Crystal	Space group	System	Functional	Remark	Result
InSbSeTe2	-	sheet, on the lattice of BiSbSeTe2	GGA-PBE	doubtful	E<sub>vac</sub> − E<sub>VBM</sub> 5.5 eV
Cd2AsBr	P3m1, #156	-	optB88-vdW	-	cell volume per atom 33 A^3/atom